Formula; System; Functional; Remark; Result
oxygen interstitial (O_i) in low-density amorphous InGaZnO4, density 5.53 g/cc; at a site where it rests at charge 0 as a peroxide ion, with O bonded to Zn at 1.89 Å, In at 2.10 Å, and O bonded to Ga at 1.88 Å, Zn at 2.13 Å, Fermi level at the conduction band minimum, against ½O2; HISS; "a learned potential made the glass; not checked against measurements, and a related check on crystals missed; one site in one model; includes a lasting rearrangement of the glass"; formation energy (charge -2) -1.62 eV
CHCHCCH2O adsorbed on Ru(10-15); -; rev-vdW-DF2; this method missed its lab check; formation energy (against CH4(g), H2O(g) and H2(g)) 2.90 eV
Al(CH3CH(CH2)CH3) adsorbate on CoAl(110) with mixed Al/Co termination; -; r²SCAN+rVV10//rev-vdW-DF2; "the same calculation in rev-vdW-DF2 missed its lab check; the slab's lower magnetic state isn't used"; formation energy (against Al(s), CH4(g) and H2(g)) 1.06 eV
TaH3Cp adsorbed on Si-terminated TaSi2(10-12); -; RPBE//rev-vdW-DF2; "the same calculation in rev-vdW-DF2 missed its lab check; the surface itself rearranges"; formation energy (against Ta(s), CH4(g) and H2(g)) 4.97 eV
near-interface oxygen vacancy in a-SiO2/a-InGaZnO4, structural model 2; 5.7 Å deep in a-SiO2 from interface 1, bonded to 2 Si, for EF at the valence band edge of a-InGaZnO4 and O2 molecules as the reservoir; r2SCAN; "one site in one model; not checked against measurements"; "formation energy (charge +2) 3.70 eV; formation energy (charge +1) 5.60 eV; formation energy (charge 0) 5.26 eV"
TaHBr4 adsorbed on the (110) facet of Al3Ta with Al as the terminating layer; -; rev-vdW-DF2; this method missed its lab check; formation energy (against Ta(s), HBr(g) and H2(g)) -5.70 eV
CH2CHCH2 adsorbed on Si-terminated CoSi2(111) precovered with 16.1 Si per nm²; 1.12 nm² cell; RPBE//rev-vdW-DF2; the same calculation in rev-vdW-DF2 missed its lab check on clean surfaces; "formation energy (against CH4(g) and H2(g)) 3.00 eV; change in adsorption energy from the clean surface (positive if weaker) -0.50 eV"
Cl interstitial in amorphous In-Ga-Zn-O (In:Ga:Zn = 3:1:1); site where it relaxes to chloride at q = -1, with Cl–In bonds of 2.66 and 2.77 Å, Fermi level at the CBM, referenced to ½Cl2; DD-PBE0; "a learned potential made the glass; not checked against measurements; one site in one model; includes a lasting rearrangement of the glass"; formation energy (charge -1) -1.27 eV
F_i defect in amorphous In-Ga oxide, cation ratio In:Ga = 1:2; mean over sites, Fermi level at the conduction band minimum, against ½F2; DD-PBE0; "a learned potential made the glass; not checked against measurements"; formation energy (charge -1) -3.68 eV
Ta(NH2)(HF)F2 adsorbed on (10-11)-oriented ε-TaN terminated by nitrogen atoms; -; rev-vdW-DF2; "this method missed its lab check; some starts fell apart, so it may be short-lived"; formation energy (against Ta(s), HF(g), NH3(g) and H2(g)) -5.43 eV
SiH2OC(CH3)(CHC(CH3)(O)) surface species on Pt(111); -; optB88-vdW//rev-vdW-DF2; "the same calculation in rev-vdW-DF2 missed its lab check; some starts fell apart, so it may be short-lived"; formation energy (against CH4(g), H2O(g), SiH4(g) and H2(g)) 2.36 eV
adsorbed CCHCH2CHC on Ir(111); -; RPBE//rev-vdW-DF2; the same calculation in rev-vdW-DF2 missed its lab check; formation energy (against CH4(g) and H2(g)) 5.52 eV
AlH2Cp adsorbed on Al-terminated RuAl(100); -; rev-vdW-DF2; this method missed its lab check; "formation energy (against AlH2Cp(g)) -2.49 eV; formation energy (against Al(s), CH4(g) and H2(g)) 4.10 eV"
O-O dimer formed by self-trapped holes (peroxide, defect charge +2) in an amorphous oxide with cation ratio In:Ga:Zn = 4:1:1; within a few Å of an O site at EV, original In–O bond distances 2.05/2.11/2.15 Å, EF = EC, relative to the defect-free film; HSE06; "a learned potential made the glass; not checked against measurements, and a related check on crystals missed; one site in one model"; formation energy (charge +2) 2.64 eV
an S vacancy near the interface of amorphous SiO2 on monolayer MoS2; 1.5 Å into the monolayer MoS2 from interface 2, at a site bonded to 3 Mo, Fermi level at the VBM of monolayer MoS2, against orthorhombic S8; HISS; "one site in one model; not converged with the cell's size; not checked against measurements"; "formation energy (charge 0) 3.15 eV; formation energy (charge -2) 6.38 eV"
cyclic adsorbate cyclo[C(C)CCHCHCH] on a Rh(111) slab; -; rev-vdW-DF2; this method missed its lab check; formation energy (against CH4(g) and H2(g)) 6.76 eV
Hf(CH3O)(MeCp)2(CH2) adsorbed on Si-terminated HfSi(210) (axes b < c < a); -; RPBE//rev-vdW-DF2; the same calculation in rev-vdW-DF2 missed its lab check; formation energy (against Hf(s), CH4(g), H2O(g) and H2(g)) 14.01 eV
As on Ga's site near the interface of Al2O3 on As-terminated In0.5Ga0.5As(001); 2.2 Å into the In0.5Ga0.5As from interface 2, the lower As-terminated (001) face of In0.5Ga0.5As against Al2O3, at a site bonded to 4 As, Fermi level at the VBM of In0.5Ga0.5As, against grey As and α-Ga; HSE06; "one site in one model; includes a wider rearrangement of the stack; a hybrid's energy for a metal is a doubtful reference; not checked against measurements"; formation energy (charge +2) 0.92 eV
SiHF adsorbed on the Si-terminated (112) surface of tetragonal MoSi2; -; r²SCAN+rVV10//rev-vdW-DF2; the same calculation in rev-vdW-DF2 missed its lab check; formation energy (against HF(g), SiH4(g) and H2(g)) -1.83 eV
Zn(iPr-amd) adsorbed on Cu(111); iPr-amd: N,N'-diisopropylacetamidinate; r²SCAN+rVV10//rev-vdW-DF2; the same calculation in rev-vdW-DF2 missed its lab check; formation energy (against Zn(s), CH4(g), NH3(g) and H2(g)) 6.32 eV
single H trapped at an O vacancy in amorphous Ga–Zn–O with an Ga:Zn cation ratio of 1:5; mean over sites, EF = Ec, versus ½O2 and ½H2; DD-PBE0; "a learned potential made the glass; not checked against measurements"; formation energy (charge +1) 3.67 eV
N_O defect in a-In-Ga-Zn-O with a cation ratio of In:Ga:Zn = 3:1:2; fourfold oxygen site, In–O bonds of 2.10, 2.18, 2.21 and 2.27 Å before substitution, εF at the CBM, ½N2 and ½O2 as references; HSE06; "a learned potential made the glass; not checked against measurements, and a related check on crystals missed; one site in one model"; formation energy (charge -1) 4.05 eV
cyclo[CH2CH2CHCHCH] adsorbed on Si-terminated TiSi(210) (axes b < c < a); -; r²SCAN+rVV10//rev-vdW-DF2; the same calculation in rev-vdW-DF2 missed its lab check; formation energy (against CH4(g) and H2(g)) 5.28 eV
MoO(OH)Br2 adsorbed on the (110) facet of Mo3Si with Si as the terminating layer; -; rev-vdW-DF2; this method missed its lab check; formation energy (against Mo(s), HBr(g), H2O(g) and H2(g)) -4.03 eV